crystal  case  theory  remark  domain wall thickness 2ξ from a hyperbolic tangent fit [angstrom]
tetragonal PbTiO3 with a 180° domain wall parallel to (110)  in-plane strain η1 = η2 = -2% (Voigt), polar axis along 3  r2SCAN meta-GGA  the same calculation in r2SCAN+rVV10 missed its lab check  2.4
tetragonal KNbO3 with a 180° domain wall parallel to (110)  in-plane strain η1 = η2 = -1% (Voigt), polar axis along 3  r2SCAN+rVV10  this method missed its lab check  3.0